DFT results

We ran r²SCAN on tetragonal ScRh4Ge6 in I-42m and found that its unscreened plasma energy of the conduction electrons is 2.77 eV, its lowest principal unscreened plasma frequency is 2.17 eV, its lowest plasmon excitation energy is 18.91 eV, its solar absorptance of an opaque sample is 52 %, its luminous transmittance T_lum for a 10 nm thin film is 21 % and its width of the hyperbolic region is 0.00 eV.

When tetragonal MgTiIn2 in P4/mmm is calculated with r²SCAN, the unscreened plasma energy of the conduction electrons is 3.49 eV, the lowest plasmon excitation energy is 12.86 eV, the solar absorptance of an opaque sample is 40 %, the luminous transmittance T_lum for a 10 nm thin film is 12 % and the mean imaginary part of the interband dielectric function from 800 to 2500 nm is 35.

We ran r²SCAN on monoclinic MgZr2TaN4 in P2/m and found that its unscreened plasma energy of the conduction electrons is 6.12 eV, its lowest principal unscreened plasma frequency is 5.45 eV, its lowest plasmon excitation energy is 2.70 eV, its transparency bandwidth above the plasmon resonance is 0.25 eV, its quasi-static Q_LSPR (−ε_1/ε_2) at 633 nm is 1.7 and its solar absorptance of an opaque sample is 30 %.

When monoclinic Ta2NiGe in P2_1/m is calculated with r²SCAN, the unscreened plasma energy of the conduction electrons is 3.76 eV, the lowest principal unscreened plasma frequency is 3.24 eV, the lowest plasmon excitation energy is 19.22 eV, the solar absorptance of an opaque sample is 46 %, the luminous transmittance T_lum for a 10 nm thin film is 26 % and the width of the hyperbolic region is 0.00 eV.